Simulation summary

| Formula | Symmetry | Method | Result |
|---|---|---|---|
| Hf$_2$SnN MAX phase | P6$_3$/mmc, no. 194 | DFT-r2SCAN | wavelength (dip in reflectance) 620 nm; reflectance (dip in reflectance) 49 % |
| Sr$_2$Mg(BO$_3$)$_2$ | R-3m, no. 166 | DFT-r2SCAN | energy of formation -3.04 eV/atom |
| Hf2Mn4Ga3C3 | C2/c | DFT-r2SCAN | states at the Fermi level 0.37 per eV per atom |
| Ti$_3$Au$_4$In | P4/mmm, no. 123 | DFT-r2SCAN | mean Bader basin volume (Ti) 10.9 Å³; mean Bader basin volume (Au) 22.7 Å³; mean Bader basin volume (In) 17.6 Å³ |
| LiRa$_4$Bi$_3$O$_{12}$ | Im-3m, no. 229 | DFT-r2SCAN | highest NQR line (Bi) 88.3 MHz |
| Li$_3$Nb$_4$O$_{12}$ | P1, no. 1 | DFT-r2SCAN | elastic constant (C45) -2.1 GPa; elastic constant (C46) -7.8 GPa; elastic constant (C56) 6.8 GPa |
| ScMn3C2 | Amm2 | DFT-r2SCAN | field gradient Vzz (Sc) 3.87 ×10²¹ V/m²; field gradient's asymmetry (Sc) 0.70; quadrupole coupling size (Sc) 20.6 MHz; highest NQR line (Sc) 4.18 MHz |
| RbLiTlF$_5$ | C2/c, no. 15 | r2SCAN shifted to the HSE06 gap | refractive index at long wavelengths 1.47; electronic permittivity 2.16; refractive index at 589 nm 1.48; birefringence at long wavelengths 0.022; birefringence at 589 nm 0.023; Abbe number 49 |
| CsMnP$_4$O$_{12}$ | P2$_1$, no. 4 | r2SCAN+U | mean Bader charge (Cs) 0.93 e; mean Bader charge (Mn) 1.98 e; mean Bader charge (P) 3.87 e; mean Bader charge (O) -1.53 e |
| RbIrS$_2$ | R-3m, no. 166 | r2SCAN shifted to the HSE06 gap | refractive index at 589 nm (across c) 3.20; refractive index at 589 nm (along c) 2.52 |
| MgHfIr$_2$ | Fm-3m, no. 225 | DFT-r2SCAN | states at the Fermi level per eV per atom of its element (Hf 5d) 0.035; states at the Fermi level per eV per atom of its element (Ir 5d) 0.049 |
| MgV$_2$O$_6$ (magnesium metavanadate) | Amm2, no. 38 | DFT-r2SCAN | hole mass (along a) 1.4 m_e; hole mass (along c) 12 m_e; hole mass (along b) 37 m_e |